DFT results

Task: estimate the GGA-PBEsol result for orthorhombic ScTi3N4 (space group No. 65).
Answer: cell parameter a 6.038 angstrom, lattice constant b 8.529 angstrom and c-axis lattice parameter 3.013 angstrom